r²SCAN run on YLa2Na (space group R-3m, No. 166) finished: mass density = 4.36 g/cm^3, cohesive energy per atom = 3.20 eV atom⁻¹, N(EF) = 0.70 per eV per atom
r2SCAN+rVV10 run on Ag3BaSe3 (space group Cmcm, No. 63) finished: mass density = 6.38 g/cm^3, energy relative to the most stable decomposition products = 106 meV per atom, cohesive energy per atom = 3.50 eV atom⁻¹, N(EF) = 0.52 per eV per atom
HSE06 run on Tm3YO6 (space group Ibca) finished: mass density = 8.08 g/cm^3, energy relative to the most stable decomposition products = 2 meV per atom
r²SCAN run on Ti2Ge (space group P-62m) finished: mass density = 5.74 g/cm^3, energy relative to the most stable decomposition products = -4 meV per atom, cohesive energy per atom = 5.09 eV atom⁻¹, N(EF) = 0.54 per eV per atom